First-principles data

- the gas-phase dissociative electron attachment e⁻ + ZrCl(NH2)3 → Zr(NH2)3⁻ + Cl: B2GP-PLYP-D3(BJ)//ωB97X-D3(BJ) (remark: not checked against measurements) thermochemical threshold energy at 0 K 5.07 eV
- gas-phase electron-impact dissociative ionization e + ZrF₄(PH₃) → ZrF₄⁺ + PH₃ + 2e: B2GP-PLYP-D3(BJ)//ωB97X-D3(BJ) (remark: not checked against measurements) thermochemical threshold energy at 0 K 14.49 eV
- gas-phase ion-pair dissociation e⁻ + CH₂FCH₂ → C₂H₃F⁺ + H⁻ + e⁻, parent molecule: 2-fluoroethyl radical: B2GP-PLYP-D3(BJ)//ωB97X-D3(BJ) (remark: not checked against measurements) thermochemical threshold energy at 0 K 11.00 eV
- gas-phase electron-impact dissociative ionization ScBr + e⁻ → Br⁺ + Sc + 2e⁻: PBE0-D3(BJ)//ωB97X-D3(BJ) (remark: not checked against measurements; includes a large, rough spin-orbit shift; a ground state's spin is unsure) thermochemical threshold energy at 0 K 15.84 eV
- the gas-phase dissociative electron attachment e⁻ + PhOMe → OPh⁻ + CH3, parent molecule: anisole: r2SCAN-D4//ωB97X-D3(BJ) (remark: not checked against measurements) thermochemical threshold energy at 0 K 0.25 eV
- gas-phase electron-impact reaction e + Sb(CF₃)₃ → Sb(CF₃)₂⁺ + CF₃ + 2e with rearrangement of the cation: B2GP-PLYP-D3(BJ)//ωB97X-D3(BJ) (remark: not checked against measurements) thermochemical threshold energy at 0 K 10.80 eV
- dissociative electron ionisation of an isolated CFCl₂Br molecule into CCl₂Br⁺, atomic fluorine and 2 outgoing electrons: B2GP-PLYP-D3(BJ)//ωB97X-D3(BJ) (remark: this method's mean absolute error is over its lab check's limit) thermochemical threshold energy at 0 K 12.27 eV
- non-resonant production of the fragment ion pair Ti⁺ + OH⁻ by electron impact on gaseous Ti(OH): r2SCAN-D4//ωB97X-D3(BJ) (remark: not checked against measurements; a ground state's spin is unsure) thermochemical threshold energy at 0 K 9.64 eV
- dissociative attachment of a free electron to POCl₂ (gas phase, products PCl₂⁻ and O): ωB97M-V//ωB97X-D3(BJ) (remark: not checked against measurements) thermochemical threshold energy at 0 K 3.16 eV
- gas-phase dissociative ionization e⁻ + TeMeBr → TeBr + CH3⁺ + 2 e⁻: CCSD(T)//ωB97X-D3(BJ) (remark: not checked against measurements) thermochemical threshold energy at 0 K 11.99 eV
- free-electron attachment to vapor-phase AlCl₂(OH₂) releasing one chlorine atom and leaving AlCl(OH₂)⁻ as a loosely bound adduct of its fragments: PBE0-D3(BJ)//ωB97X-D3(BJ) (remark: not checked against measurements) thermochemical threshold energy at 0 K 3.23 eV
- gas-phase electron-impact dissociative ionization CoBr(CO)₃ + e⁻ → Br⁺ + Co(CO)₃ + 2e⁻: r2SCAN-D4//ωB97X-D3(BJ) (remark: not checked against measurements; a ground state's spin is unsure) thermochemical threshold energy at 0 K 14.69 eV
- dissociative electron ionisation of an isolated HfOI molecule into HfO⁺, atomic iodine and 2 outgoing electrons: r2SCAN-D4//ωB97X-D3(BJ) (remark: not checked against measurements) thermochemical threshold energy at 0 K 10.88 eV
- the gas-phase dissociative ionization e⁻ + cyclohexene → C6H9⁺ (SMILES [CH]1C=CCCC1) + H + 2 e⁻: r2SCAN-D4//ωB97X-D3(BJ) thermochemical threshold energy at 0 K 10.30 eV
- gas-phase ion-pair formation e⁻ + GeMe(OMe)2 → GeMe(OMe)⁺ + OCH3⁻ + e⁻: ωB97M-V//ωB97X-D3(BJ) (remark: not checked against measurements) thermochemical threshold energy at 0 K 8.82 eV
- gas-phase dissociative ionization e⁻ + tBuNH2 → tBu⁺ + NH2 + 2 e⁻, parent molecule: tert-butylamine: CCSD(T)//ωB97X-D3(BJ) thermochemical threshold energy at 0 K 10.43 eV
- the gas-phase dissociative electron attachment e⁻ + WO2(NMe2) → WO(NMe2) + O⁻: PBE0-D3(BJ)//ωB97X-D3(BJ) (remark: not checked against measurements) thermochemical threshold energy at 0 K 5.98 eV
- gas-phase ion-pair formation e⁻ + MnCp → Mn⁺ + Cp⁻ + e⁻: ωB97M-V//ωB97X-D3(BJ) (remark: not checked against measurements) thermochemical threshold energy at 0 K 7.97 eV
- gas-phase ion-pair formation e⁻ + NbEtCl4 → NbCl4⁻ + C2H5⁺ + e⁻: B2GP-PLYP-D3(BJ)//ωB97X-D3(BJ) (remark: not checked against measurements) thermochemical threshold energy at 0 K 7.26 eV
- the gas-phase dissociative ionization e⁻ + Mo(CO)5(PF3) → Mo(CO)4(PF3)⁺ + CO + 2 e⁻: ωB97M-V//ωB97X-D3(BJ) (remark: not checked against measurements; far from the other functionals) thermochemical threshold energy at 0 K 9.56 eV
- gas-phase dissociative electron attachment e⁻ + Mo(NtBu)2Me2 → Mo(NtBu)2Me + CH3⁻: r2SCAN-D4//ωB97X-D3(BJ) (remark: not checked against measurements) thermochemical threshold energy at 0 K 2.96 eV
- gas-phase dissociative electron attachment e⁻ + GeMe(NH2) → GeMe⁻ + NH2: CCSD(T)//ωB97X-D3(BJ) (remark: not checked against measurements) thermochemical threshold energy at 0 K 2.97 eV
- gas-phase electron-impact dissociative ionization MnOBr + e⁻ → Br⁺ + MnO + 2e⁻: ωB97M-V//ωB97X-D3(BJ) (remark: not checked against measurements; spin-contaminated) thermochemical threshold energy at 0 K 14.91 eV
- reaction NbF₂Cl₂(g) + e⁻ → NbF₂Cl(g) + Cl⁻(g): ωB97M-V//ωB97X-D3(BJ) (remark: not checked against measurements) thermochemical threshold energy at 0 K 0.47 eV
- gas-phase dissociative ionization e⁻ + Ta(NtBu)H3 → Ta(NtBu)H2 + H⁺ + 2 e⁻: r2SCAN-D4//ωB97X-D3(BJ) (remark: not checked against measurements) thermochemical threshold energy at 0 K 16.93 eV
- process e⁻ + GeH(SiH₃) → GeH⁻ + SiH₃ (DEA, gas phase): ωB97M-V//ωB97X-D3(BJ) (remark: not checked against measurements) thermochemical threshold energy at 0 K 1.37 eV
- gas-phase ion-pair formation e⁻ + CH2OMe → CH3OCH⁺ + H⁻ + e⁻, parent molecule: methoxymethyl radical: PBE0-D3(BJ)//ωB97X-D3(BJ) (remark: not checked against measurements) thermochemical threshold energy at 0 K 11.09 eV
- gas-phase dissociative ionization e⁻ + GaMe2(NCO) → GaMe(NCO) + CH3⁺ + 2 e⁻: r2SCAN-D4//ωB97X-D3(BJ) (remark: not checked against measurements) thermochemical threshold energy at 0 K 13.10 eV
- the gas-phase ion-pair formation e⁻ + CH → C⁺ + H⁻ + e⁻: CCSD(T)//ωB97X-D3(BJ) (remark: not checked against measurements) thermochemical threshold energy at 0 K 13.90 eV
- gas-phase dissociative ionization e⁻ + CpH → C5H5 (SMILES [C]1=CCC=C1) + H⁺ + 2 e⁻, parent molecule: cyclopentadiene: PBE0-D3(BJ)//ωB97X-D3(BJ) thermochemical threshold energy at 0 K 18.43 eV
- gas-phase reaction e + Ti(GeH₃)Cl₃ → GeH₃⁺ + TiCl₃ + 2e: PBE0-D3(BJ)//ωB97X-D3(BJ) (remark: not checked against measurements) thermochemical threshold energy at 0 K 9.60 eV
- gas-phase electron-impact dissociative ionization GaBr₃(C₂H₄) + e⁻ → Br⁺ + GaBr₂(C₂H₄) + 2e⁻: B2GP-PLYP-D3(BJ)//ωB97X-D3(BJ) (remark: not checked against measurements) thermochemical threshold energy at 0 K 15.21 eV